{"formula": "cubic diamond (C)", "case": "B-O pair (B_{C}–O_{C}), charge 0, spin 1/2, about Cs symmetry, nucleus: C with 4 C at 1.53 to 1.55 Å, 2.32 Å from the atom with the most spin, mean of 2 alike", "xc": "DD-PBE0 on HSE06 geometries", "isotropic ¹³C hyperfine coupling a [MHz]": 40.9, "axial ¹³C hyperfine coupling b (A∥ = a + 2b) [MHz]": 4.57, "net spin on the atom (in its Voronoi cell) [electrons]": 0.039}
{"formula": "4H-CSi", "sg": "P63mc", "case": "Be-O pair (Be_{Si}–O_{i}), 4H polytype, charge -1, spin 1/2, on the quasi-cubic site of Si, about Cs symmetry, nucleus: C with 4 Si at 1.86 to 1.90 Å, 2.83 Å from the atom with the most spin, mean of 2 alike", "xc": "DD-PBE0 on HSE06 geometries", "isotropic ¹³C hyperfine coupling a [MHz]": 17.4, "axial ¹³C hyperfine coupling b (A∥ = a + 2b) [MHz]": 2.98, "net spin on the atom (in its Voronoi cell) [electrons]": 0.028}